At the r2SCAN+rVV10 level, BaVN$_{2}$I (C222$_{1}$) shows a shear modulus of 25 GPa and a Young's modulus of 62 GPa.

At the r²SCAN level, the Li-Mn-Ni-Ga compound Li$_{2}$MnNi$_{4}$Ga$_{3}$ (R3m) shows a shear modulus of 63 GPa and a Young's modulus of 161 GPa.

According to r²SCAN, Li$_{2}$ZrF$_{6}$ (lithium zirconium fluoride) (P-31m) has a shear modulus of 41.4 GPa and a Young's modulus of 103 GPa.

At the r²SCAN level, the Hf-Au compound HfAu (P4/nmm) shows a shear modulus of 67 GPa and a Young's modulus of 175 GPa.

At the r2SCAN+rVV10 level, Mg$_{6}$O$_{5}$(OH)$_{2}$ (R-3m) shows a shear modulus of 91 GPa and a Young's modulus of 217 GPa.

According to GGA-PBE, LaIr$_{3}$Si$_{2}$ (lanthanum iridium silicide) (Imma) has a shear modulus of 99.3 GPa and a Young's modulus of 254 GPa.

At the r²SCAN level, NiZrS$_{2}$ (nickel zirconium sulfide) (C2/m) shows a shear modulus of 54 GPa and a Young's modulus of 136 GPa.

According to r²SCAN, 2H-LiNbS2 (P63/mmc) has a shear modulus of 61.5 GPa and a Young's modulus of 149 GPa.

At the r²SCAN level, KLiIr2Te4 (P-3m1) shows a shear modulus of 33 GPa and a Young's modulus of 82 GPa.

According to r²SCAN, the Ta-Ni-Bi compound Ta$_{2}$Ni$_{9}$Bi (I4/mmm) has a shear modulus of 77 GPa and a Young's modulus of 204 GPa.

According to r²SCAN, LuZrHgGa2 (Pmc21) has a shear modulus of 54 GPa and a Young's modulus of 136 GPa.

At the r2SCAN+rVV10 level, RbYCdTe$_{3}$ (rubidium yttrium cadmium telluride) (Cmcm) shows a shear modulus of 14 GPa and a Young's modulus of 34 GPa.

At the GGA-PBE level, the Ca-Gd-Mg compound Ca$_{4}$GdMg$_{4}$ (I4/mmm) shows a shear modulus of 15 GPa and a Young's modulus of 37 GPa.

According to r2SCAN+rVV10, AgCuI$_{2}$ (silver copper iodide) (I-42d) has a shear modulus of 8 GPa and a Young's modulus of 23 GPa.

When Re (P63/mmc) is measured, the shear modulus is 178.6 GPa and the Young's modulus is 460 GPa (hcp, 293 K). At the r²SCAN level, hcp Re (P63/mmc) shows a shear modulus of 182 GPa and a Young's modulus of 472 GPa.

At the r²SCAN level, the Nb-Au-Al compound NbAuAl (P6$_{3}$/mmc) shows a shear modulus of 74.4 GPa and a Young's modulus of 195 GPa.

According to r²SCAN, Ti$_{2}$NiBeP$_{2}$ (titanium nickel beryllium phosphide) (Pmn2$_{1}$) has a shear modulus of 102 GPa and a Young's modulus of 257 GPa.

According to r²SCAN, the Ni-Be-Al compound NiBeAl (Pnma) has a shear modulus of 89 GPa and a Young's modulus of 223 GPa.

At the r²SCAN level, LuNi$_{2}$B$_{2}$ (lutetium nickel boride) (I4/mmm) (NM calculation) shows a shear modulus of 103 GPa and a Young's modulus of 263 GPa.

At the r²SCAN level, TaW$_{2}$N$_{2}$ (tantalum tungsten nitride) (P6$_{3}$/mmc) shows a shear modulus of 190 GPa and a Young's modulus of 485 GPa.

According to GGA-PBE, EuIr$_{2}$BeSi (europium iridium beryllium silicide) (I4mm) has a shear modulus of 70 GPa and a Young's modulus of 170 GPa.

At the r²SCAN level, Cr$_{3}$CP (Cmcm) shows a shear modulus of 96 GPa and a Young's modulus of 237 GPa.

At the GGA-PBE level, ScCo3B2 (P6/mmm) shows a shear modulus of 131 GPa and a Young's modulus of 330 GPa.

At the r²SCAN level, NbNiSi (niobium nickel silicide) (Pnma) shows a shear modulus of 104.1 GPa and a Young's modulus of 270 GPa.